First-principles data

* Mg₄Zn₂As₂Te₃ (I4̄m2, no. 119): r2SCAN+rVV10 net magnetic moment μ 0.00 μB per atom